[r2SCAN on HSE06 geometries] 3C-SiC in F-43m, Ag on Si's site, 3C polytype, charge -1, spin 1, about C3v symmetry, nucleus: Ag with 4 C at 2.12 to 2.15 Å, part of the defect, 2.15 Å from the atom with the most spin (remark: transition-metal guests' couplings missed their lab check; the orbital term is left out, and may be large): anisotropic ¹⁰⁷Ag hyperfine constant b (A_∥ = a + 2b) = 10.1 MHz